First-principles data

r²SCAN run on low-density a-InGaZnO4 (ρ = 5.24 g/cm³), Ga atom (bonded to 4 O; 3.40 Å from the defect) at an O vacancy holding one H (charge -1; as H on metal; the missing O was bonded to 2 In and 2 Zn; nearest metals In at 1.7 Å, Zn at 1.8 Å, In at 2.1 Å, Zn at 2.3 Å and Ga at 3.4 Å) (remark: not checked against measurements; a learned potential made the glass; it may ionize in a larger cell; metals trap two of the electrons, and in HSE06 such forms are almost never as stable as charge +1; without the cell's charged background, about 0.2 eV higher per unit of positive charge; with the core hole its sign may differ) finished: initial-state Ga 1s core-level binding energy shift relative to the Ga average in the defect-free film = 0.03 eV, initial-state ΔBE(Ga 1s) vs. the same atom without the defect = -0.14 eV
r²SCAN run on amorphous indium gallium zinc oxide with an atomic ratio of In:Ga:Zn = 1:1:4, Ga atom (bonded to 4 O; 3.93 Å from the defect) at an O vacancy (charge 0; the missing O was bonded to 1 In, 1 Ga and 1 Zn; nearest metals In at 1.1 Å, Zn at 1.8 Å, Ga at 2.9 Å, Zn at 3.1 Å and Zn at 3.3 Å) (remark: not checked against measurements; a learned potential made the glass; with the core hole its sign may differ) finished: initial-state Ga 1s core-level binding energy shift relative to the Ga average in the defect-free film = 0.17 eV, initial-state ΔBE(Ga 1s) vs. the same atom without the defect = 0.10 eV
r²SCAN run on amorphous indium gallium zinc oxide with an atomic ratio of In:Ga:Zn = 1:4:1, Ga atom (bonded to 5 O; 3.55 Å from the defect) at interstitial H (charge -1; as H on metal; nearest metals Ga at 1.6 Å, Ga at 1.7 Å, Ga at 2.9 Å, Ga at 3.1 Å and Ga at 3.2 Å) (remark: not checked against measurements; a learned potential made the glass; usually not the lowest form at this charge; without the cell's charged background, about 0.2 eV higher per unit of positive charge; with the core hole its sign may differ) finished: initial-state Ga 1s core-level binding energy shift relative to the Ga average in the defect-free film = -0.16 eV, initial-state ΔBE(Ga 1s) vs. the same atom without the defect = 0.08 eV
r²SCAN run on amorphous Ga2O3, Ga atom (bonded to 5 O; to 4 O without the defect; 3.35 Å from the defect) at an O vacancy (charge +2; the missing O was bonded to 3 Ga; nearest metals Ga at 2.3 Å, Ga at 2.4 Å, Ga at 2.7 Å, Ga at 3.0 Å and Ga at 3.3 Å) (remark: not checked against measurements; a learned potential made the glass; without the cell's charged background, about 0.2 eV higher per unit of positive charge; with the core hole its sign may differ) finished: initial-state Ga 1s core-level binding energy shift relative to the Ga average in the defect-free film = 0.23 eV, initial-state ΔBE(Ga 1s) vs. the same atom without the defect = 0.39 eV
r²SCAN run on amorphous In-Ga oxide (In:Ga = 1:1), Ga atom (bonded to 4 O; 3.72 Å from the defect) at an O vacancy (charge 0; the missing O was bonded to 1 In and 2 Ga; nearest metals Ga at 1.6 Å, In at 2.2 Å, Ga at 3.1 Å, Ga at 3.7 Å and In at 3.8 Å) (remark: not checked against measurements; a learned potential made the glass; with the core hole its sign may differ) finished: initial-state Ga 1s core-level binding energy shift relative to the Ga average in the defect-free film = -0.04 eV, initial-state ΔBE(Ga 1s) vs. the same atom without the defect = 0.11 eV
r²SCAN run on amorphous In-Ga-Zn oxide (In:Ga:Zn = 1:3:2), Ga atom (bonded to 4 O; 3.27 Å from the defect) at an O vacancy (charge +2; the missing O was bonded to 1 In, 1 Ga and 2 Zn; nearest metals In at 2.4 Å, Zn at 2.5 Å, Zn at 2.8 Å, Ga at 3.0 Å and Ga at 3.3 Å) (remark: not checked against measurements; a learned potential made the glass; without the cell's charged background, about 0.2 eV higher per unit of positive charge; with the core hole its sign may differ) finished: initial-state Ga 1s core-level binding energy shift relative to the Ga average in the defect-free film = 0.12 eV, initial-state ΔBE(Ga 1s) vs. the same atom without the defect = 0.16 eV
r²SCAN run on amorphous indium gallium zinc oxide with an atomic ratio of In:Ga:Zn = 2:1:2, Ga atom (neighbours O at 1.80, 1.81, 1.86 and 1.86 Å; nearest metal Ga at 3.12 Å), defect-free, quenched sample 1 (remark: not checked against measurements; a learned potential made the glass) finished: initial-state Ga 1s core-level binding energy shift relative to the Ga average in the defect-free film = -0.30 eV